DFT (LDA) run on trigonal NbMoN₂ [P3̄1m] (remark: doubtful: it includes the strain energy of another functional's geometry) finished: E_form = -1.4 eV per atom
rev-vdW-DF2 run on monoclinic Mo₂STeSe₂ [Pm] finished: E_form = -0.6 eV per atom
DFT-PBEsol run on orthorhombic BaSr₃Mg₂S₄Br₄ [Amm2] finished: E_form = -2.0 eV per atom
r²SCAN+rVV10 run on trigonal ScSiTe₃ [P3̄1m], 2D sheet, 1 ML (remark: doubtful: it includes the strain energy of another functional's geometry) finished: E_form = -0.7 eV per atom
DFT-HSE06 run on tetragonal Mg₄In₂N [I4₁/amd] (remark: doubtful: it includes the strain energy of another functional's geometry) finished: E_form = -0.3 eV per atom
r²SCAN+rVV10+SOC run on monoclinic K₂Li₂HfSe₄ [C2/m] (remark: doubtful: it includes the strain energy of another functional's geometry) finished: E_form = -1.5 eV per atom
DFT-r2SCAN run on rhombohedral Sr₂CuSi [R3m] finished: E_form = -0.4 eV per atom
DFT-r2SCAN run on orthorhombic CaInClBr₂ [Cmcm] finished: E_form = -1.9 eV per atom
r²SCAN+rVV10 run on monoclinic Bi₅SbS₂Te₇ [Cm] (remark: doubtful: it includes the strain energy of another functional's geometry) finished: E_form = -0.3 eV per atom
DFT-r2SCAN run on triclinic CsKScInO₄ [P1̄] finished: E_form = -2.3 eV per atom
DFT-HSE06 run on orthorhombic Hf₄Bi₃Sb₅ [Fmm2] finished: E_form = -0.3 eV per atom
BEEF-vdW run on hexagonal Mg₆PtGa₂ [P6̄2m] (remark: doubtful: it includes the strain energy of another functional's geometry) finished: E_form = -0.3 eV per atom